Computed values

crystal & symmetry & method & B$_{0}$ [GPa] \\
\hline
RuMn$_{3}$Y$_{2}$Ge$_{4}$ & #115 & DFT (r2SCAN) & 104 \\
Ga$_{5}$IrHf & #123 & DFT (r2SCAN) & 126 \\